DFT results

With r2SCAN, we obtain for Sr2ScAgO4 (P4/mmm) a calculated smallest direct gap of 2.356 eV.
With PET-OMat-S (machine-learned potential), we obtain for Zn2SeS (Cm) a mixing enthalpy with respect to P63mc ZnS and P63mc ZnSe of 5.815 meV/atom.
Calculations on AuCuGaAl (Cmme) (on the lattice of IrCuGaAl) with HSE06 yield a calculated band-gap energy of 0.00 eV.
Calculations on Al2AsSb (R3m) with r2SCAN yield an average volume per atom of 26.1 Å^3/atom.